Calculated properties

HSE06 band edges on the r2SCAN+rVV10 line-up gives a wurtzite Al₀.₆₇Sc₀.₃₃N(0001) capacitor with short-circuited Pt(111) electrodes (8 cation planes thick, ordered alloy with zigzag chains of the rarer cation, fcc Pt strained to fit the film, abrupt single-domain model, with 2/3 N added for each outermost cation at its top interface, polarized toward the top interface) (remark: this method missed its lab check) an electron barrier height for polarization directed away from the interface of 2.15 eV, an electron SBH at the interface on the head side of the polarization vector of 2.56 eV, a hole barrier Φh at the interface with negative bound polarization charge of 2.06 eV and a p-type SBH (polarization into the interface) of 1.65 eV.
harmonic transition-state theory on RPBE//rev-vdW-DF2 predicts that the dissociation of adsorbed SiCl₃CH₃ into adsorbed CH₃ and SiCl₃ on the Si-terminated NbSi₂(101̄2) surface (remark: a lower path, on which other bonds change too, may exist; only an estimate, as no saddle converged; the reactant is unbound in this method, so this means little) has a log10 of the rate constant of the forward reaction in s⁻¹ at 200 °C of -9.6, a log10 of the rate constant of the forward reaction in s⁻¹ at 300 °C of -6.0 and a log10 of the rate constant of the forward reaction in s⁻¹ at 400 °C of -3.4.
HSE06 on r2SCAN geometries gives the P42/mnm phase of SnO₂ in which chlorine substitutes for 1.56% of the oxygen atoms (8.6×10²⁰ dopants per cm³) (ordered uncharged dopants of point symmetry mm2, r2SCAN-optimized lattice of the undoped material, spin-orbit effects ignored) (remark: this method missed its lab check; another form is close in energy, and other methods may prefer it) an optical effective mass along the c axis (undoped host, rigid bands, same electron concentration) of 0.316 mₑ and an optical effective mass perpendicular to the c axis (undoped host, rigid bands, same electron concentration) of 0.389 mₑ.
rev-vdW-DF2 predicts that H* on N-precovered, Al/Sc-terminated Al₃Sc(111) (14.6 N/nm²) (lateral cell area: 1.16 nm²) (remark: this method missed its lab check on clean surfaces; the surface itself rearranges; the layer rearranges into a lower form than its reference; may include a further rebuilding of the surface) has a formation energy w.r.t. H₂ gas of -0.89 eV and a shift in adsorption energy vs. the clean surface (positive if weaker) of -0.46 eV.
LAK + Boltzmann transport with a constant mean free path gives Sr₃Ge₂N₂ (P2₁/m) (at the r2SCAN equilibrium geometry, lattice constants ordered b < a < c) (remark: the same calculation in r2SCAN missed its lab check; so anisotropic that a polycrystal's value can lie far from the mean; numerically unsure, as it hardly conducts in one direction) an orientationally averaged weak-field ordinary Hall coefficient at 295 K of 3.14 ×10⁻¹⁰ m³/C.
LC-ωPBE-D3(BJ)/SMD//B3LYP-D4 gives HF-mediated Sc–O bond scission in the Sc₂O₃ model cluster Sc(OH)F(H₂O)-OSc(OH)₂(H₂O) in water (explicit solvation by 3 further H2O, 1 mol dm⁻³ etchant, mechanism in which the metal first coordinates the new ligand) (remark: this method missed its lab check; the change with temperature is unreliable; the metal has fewer neighbors than in many solids, so may react far more easily than its film; the metal may hold too few waters; ωB97M-V's barriers on metals are below measured ones; forms with a further bridge, which can be much lower, were left out) a per-bond log10 TST rate (rate in s⁻¹) for 1 M etchant at T = 80 °C of 5.9.
RPBE on r2SCAN+rVV10 geometries predicts that a shorted capacitor of polar (Pca21) Hf0.5Zr0.5O2 (001) between Mo(110) electrodes (8 cation planes thick, ordered alloy, bcc Mo strained to fit the film, abrupt single-domain model, polarization counted from cubic fluorite, with Ta in place of all the outermost cations and 1/2 O added for each outermost cation at its top interface, at the top electrode) (remark: the same calculation in r2SCAN+rVV10 missed its lab check; includes any change in the interface's bonding) has a change in electron Schottky barrier height on polarization reversal (P away from minus toward the electrode) of 0.73 eV.
DFT-LDA predicts that rs-AlN with 25 cation% Zn and 25 cation% Si (relaxed lattice parameters and positions (zero stress), one Al₂₄Zn₁₂Si₁₂N₄₈ SQS, no configurational averaging) (remark: the same calculation in r2SCAN+rVV10 missed its lab check) has an energy referenced to the wurtzite polymorph of 466.7 meV per formula unit.
HSE06 on r2SCAN+rVV10 geometries gives Y-doped wurtzite Al₀.₆₇Sc₀.₃₃N with Y on 2.08% of cation sites (cell relaxed to zero stress, single Al₃₁Sc₁₆YN₄₈ SQS, all units switched together via the layered hexagonal phase) a computed band gap (at the transition state) of 2.8 eV.
rev-vdW-DF2 predicts that c-[CCH₂CH₂CHCHCHCH₂CH]* + O* → c-[CCCH₂CH₂CHCHCHCH₂]* + OH* on Rh(211) (remark: this method missed its lab check) has an activation barrier from reactants adsorbed at infinite separation of 0.93 eV.
ωB97X-D3(BJ) predicts that the product adduct in the gas-phase ligand-exchange reaction of AlCl₃ with AlH₃ to give AlHCl₂ and AlH₂Cl (singlet spin state) has an Al–Cl distance (bond broken in the reaction) of 2.26 Å, a MBO(Al–Cl) for the bond broken during the reaction of 0.69, an Al–H distance (bond broken in the reaction) of 4.24 Å, a MBO(Al–H) for the bond broken during the reaction of 0.00, a separation of the aluminum and hydrogen atoms between which the reaction forms a bond of 1.56 Å and an aluminum-hydrogen bond order from Mayer analysis for the bond that the reaction forms of 0.97.
PBE0-D3(BJ)/SMD//B3LYP-D4 predicts that the aqueous cleavage of the Si-N bond of Si(NH2)3-NHSiH3 (a cluster model of silicon nitride) by HO2⁻ (keeping its O-O bond) (3 further explicit waters, etchant at 1 mol/L, associative path) (remark: this method missed its lab check) has a reactant-complex free energy at 25 °C, referenced to the free reactants of 6.2 kJ/mol, a free energy of the Si–O bond-forming transition state TS1 relative to the isolated reactants at 25 °C of 42.2 kJ/mol, a relative Gibbs energy of intermediate 1 (adduct, 25 °C, separated reactants = 0) of 27.7 kJ/mol, a ΔG of TS2 vs. separated reactants (H transfer, 25 °C) of 51.5 kJ/mol, a relative free energy at 25 °C of the adduct formed as the second intermediate, with the sum of the isolated reactants set to zero of 55.6 kJ/mol and a ΔG(separated reactants → product complex) at 25 °C of -5.5 kJ/mol.